Computed values

HSE06 hybrid DFT run on BaIn2Mg2Sr2 [R-3m], (11-20) face, 7.8 Å slab finished: DOS near EF (about ±0.2 eV) = 0.883 states/eV per atom